* Nb, point defect Ag_Nb: PBEsol (remark: this method makes the host too soft in shear; this method missed its lab check) change in formation energy at a hydrostatic volume change of -1.5% -20 meV, change in formation energy at a hydrostatic volume change of +1.5% 17 meV, change in formation energy at -2% biaxial strain in the (110) plane -6 meV, change in formation energy at +2% biaxial strain in the (110) plane 40 meV, change in formation energy at -1% strain under uniaxial stress along [100] -6 meV, change in formation energy at +1% strain under uniaxial stress along [100] 2 meV
* AlCl3 adsorbed on hydroxylated anatase TiO2(001), with 4.7 terminal OH per nm², coverage 0.78 per nm², intact: r2SCAN+rVV10 (remark: the real surface's reconstruction is left out) net Bader charge on the adsorbate 0.05 e, vacuum level shift on adsorption 0.75 eV
* gas-phase dissociative electron attachment e⁻ + GeCl(NMe2)2 → Ge(NMe2)2 + Cl⁻: PBE0-D3(BJ)//ωB97X-D3(BJ) (remark: not checked against measurements) thermochemical threshold energy at 0 K -1.18 eV
* gas-phase dissociative attachment (e + Mo(CO)₂(N₂) → CO + Mo(CO)(N₂)⁻): PBE0-D3(BJ)//ωB97X-D3(BJ) (remark: not checked against measurements; the double hybrid and the other functionals disagree; a ground state's spin is unsure) thermochemical threshold energy at 0 K 1.12 eV
* α-quartz SiO2 [P3221], Sb on Si's site, charge 0, spin 1/2, about C1 symmetry, nucleus: O with 1 Si at 1.63 Å and 1 Sb at 1.99 Å, 1.99 Å from the atom with the most spin: HSE06 principal ¹⁷O hyperfine value (smallest in size) -48.4 MHz, principal ¹⁷O hyperfine value (middle in size) -48.7 MHz, principal ¹⁷O hyperfine value (largest in size) -178 MHz, core-polarization part of the isotropic ¹⁷O hyperfine coupling 35.4 MHz
* PdBe₁₂ [I4/mmm], crystal structure from r2SCAN: r2SCAN + spin-orbit coupling + Boltzmann transport with a constant mean free path (remark: the same calculation in r2SCAN missed its lab check; a component's sign depends on the scattering that is assumed) ordinary weak-field Hall coefficient at 295 K (negative if electron-like) (field along a) 4.09 ×10⁻¹⁰ m³/C, ordinary weak-field Hall coefficient at 295 K (negative if electron-like) (field along c) 0.080 ×10⁻¹⁰ m³/C, ordinary weak-field Hall coefficient at 295 K (negative if electron-like) (averaged over directions) 2.75 ×10⁻¹⁰ m³/C
* InGaZnO₄ [P2/m], point defect Fᵢ, Ga and Zn ordered in rows, charge 0, spin 1/2, about Cs symmetry, nucleus: Ga with 5 O at 1.90 to 2.00 Å, 2.0 Å from the atom with the most spin: HSE06 quadrupole coupling eQVzz/h of ⁶⁹Ga 10.5 MHz, field-gradient asymmetry η 0.55, net spin on the atom (in its Voronoi cell) -0.012 electrons, net s spin on the atom (in its PAW sphere) -0.007 electrons, net p spin on the atom (in its PAW sphere) -0.009 electrons, net d spin on the atom (in its PAW sphere) 0.001 electrons
* amorphous HfO₂ surface with an OH density of 6.7 nm⁻², HfI4 adsorbed on a full inhibitor layer of acetylacetone (enol) (bound by Hacac + OH* → C5H7O2* + H2O; 3.3 per nm²), 1.19 nm² slab cell, gas phase at 10 Pa: transition-state theory on HSE06-D3(BJ)//r2SCAN+rVV10 (remark: not checked against measurements; one patch of a glass that a learned potential made; the adsorbed precursor has a lower state, perhaps behind a barrier; with estimated vibrations) log10 of the equilibrium fractional coverage by the intact molecule, ignoring reactions (250 °C) -7.0
* calcium- and hafnium-codoped wurtzite GaN, with 12.5% and 12.5% of cation sites occupied, respectively, 0 GPa, Ga₃₆Ca₆Hf₆N₄₈ quasirandom supercell, single configuration: LDA (remark: not checked against measurements) longitudinal sound speed along c at open circuit 6.48 km/s
* bare (0001) face of alpha-phase Al₂O₃, reaction AlCl3(PMe3)* + PMe3(g) → AlCl3(PMe3)2* at a top Al atom (originally bonded to 3 O), 1.37 nm² surface cell: ωB97M-V//r2SCAN+rVV10 (remark: not checked against measurements; a state may be metastable) reaction energy of the ligand's uptake -0.20 eV
* single Na interstitial in bond-switching amorphous SiO₂ of ordinary density, EF halfway between the valence and conduction band edges: DD-PBE0 on r2SCAN geometries (remark: not checked against measurements; the glass is a bond-switching model) most stable charge state 1 e
* RuCp2 adsorbed on Si0.5Ge0.5(100), with OH on each dimer's Si and H on its Ge, on alternate sides of the row, molecular adsorption, coverage 0.82 nm⁻²: r2SCAN+rVV10 (remark: not checked against measurements; one random arrangement of the alloy) adsorption energy (negative if bound) -0.85 eV
* reaction H₂* + Cl* → HCl* + H* on Mo(110) precovered with 8.9 Cl per nm², surface cell area 1.12 nm²: RPBE//rev-vdW-DF2 (remark: not checked against measurements; the layer rearranges into a higher form than its reference, and a lower one may exist) reaction energy (each species adsorbed separately) -0.24 eV
* amorphous 4:1:1 indium-gallium-zinc oxide, O atom (bonded to 4 In; 3.20 Å from the defect) at an O vacancy holding two H (charge +2; as one H on metal and a hydroxyl; the missing O was bonded to 3 In and 1 Zn; nearest metals Zn at 1.9 Å, In at 2.1 Å, In at 2.2 Å, In at 2.4 Å and In at 3.6 Å): r2SCAN (remark: such values missed their lab check; a learned potential made the glass) quadrupole coupling C_Q of ¹⁷O -1.08 MHz, field-gradient asymmetry η 0.84
* a-InGaO (In:Ga = 1:5), O atom (bonded to 3 Ga at 1.80 to 1.95 Å), non-defective cell, melt-quench realization 2: r2SCAN (remark: such values missed their lab check; a learned potential made the glass) quadrupole coupling C_Q of ¹⁷O 4.80 MHz, field-gradient asymmetry η 0.21
* F on O's site in amorphous In-Ga-Zn oxide (In:Ga:Zn = 3:1:1), at an O site originally bonded to In at 2.12 Å, In at 2.24 Å, In at 2.34 Å, In at 2.37 Å: DD-PBE0 (remark: a learned potential made the glass; not checked against measurements; one site in one model; a lower form of another sort isn't counted) reaction energy of filling the O vacancy (negative if favourable) (from ½F2, charge 0 when empty and +1 when filled, Fermi level at the conduction band minimum) -4.28 eV, reaction energy of filling the O vacancy (negative if favourable) (from ½F2, charge +2 when empty and +1 when filled, Fermi level at the conduction band minimum) -3.92 eV